Calculated properties

- YF3(010), ligand transfer F* + TiCl4 → Cl* + TiFCl3, which hands Cl to a top Y atom (originally bonded to 8 F), 1.66 nm² cell: HSE06-D3(BJ)//r2SCAN+rVV10 (remark: not checked against measurements) energy of the most strongly bound state found relative to the separated reactants -1.37 eV, ΔE (most strongly bound state found → separated products) 1.23 eV
- MgF2(110), ligand transfer F* + SiBr4 → Br* + SiFBr3, which hands Br to a top Mg atom (originally bonded to 5 F), surface unit cell of 1.58 nm²: r2SCAN+rVV10 (remark: not checked against measurements) energy of the most strongly bound state found relative to the separated reactants -1.17 eV
- fluorinated wurtzite ZnO(10-10), with 11.9 F per nm², ligand transfer F* + BCl3 → Cl* + BFCl2, which hands Cl to a top Zn atom (originally bonded to 4 F and 1 O; already with 1 Cl in place of as many F), 1.34 nm² cell: rev-vdW-DF2//r2SCAN+rVV10 (remark: not checked against measurements; the surface is metastable, as it has a lower form) energy of the most strongly bound state found relative to the separated reactants -1.66 eV, ΔE (most strongly bound state found → separated products) 0.68 eV
- ZnF2(110) with one added ZnF2 unit, ligand transfer F* + TiCl4 → Cl* + TiFCl3, which hands Cl to the added Zn atom (originally bonded to 5 F), 1.65 nm² cell: HSE06-D3(BJ)//r2SCAN+rVV10 (remark: not checked against measurements) energy of the most strongly bound state found relative to the separated reactants -2.01 eV